Calculations on ZrTi<sub>3</sub>Si<sub>4</sub> in Pm with PET-OMAD-S (machine-learned potential) yield a volume of 15.3 Å³ per atom.